| crystal | functional | remark | result |
|---|---|---|---|
| NH on Se's site in free-standing monolayer 2H-WSe2 | HSE06 | not checked against measurements | formation energy when neutral (from N2 gas, H2 gas and solid Se) -0.05 eV |
| B_i (intralayer) in free-standing monolayer 2H-MoS₂ | r2SCAN+rVV10 | the same atoms are lower as another defect; not checked against measurements | E_f (q = 0) vs. α-B 3.63 eV |
| Au-for-Te substitution in a freestanding 2H-phase MoTe₂ monolayer | rev-vdW-DF2 | a lower bound, as the guest's own compounds aren't counted; not checked against measurements | formation energy of the neutral defect, Mo-rich, relative to face-centred cubic Au 1.99 eV; formation energy of the neutral defect, Te-rich, relative to face-centred cubic Au 2.25 eV |
| isolated tellurium adatom on an unsupported 2H-WS₂ monolayer | rev-vdW-DF2 | not checked against measurements | energy of formation when neutral, from solid tellurium 1.57 eV |
| N-for-Se substitution in a freestanding 2H-phase MoSe₂ monolayer | HSE06 | a lower bound, as the guest's own compounds aren't counted; not checked against measurements | ΔEf, neutral charge state, Mo-rich, N supplied by N₂ gas 0.74 eV; ΔEf, neutral charge state, Se-rich, N supplied by N₂ gas 1.89 eV |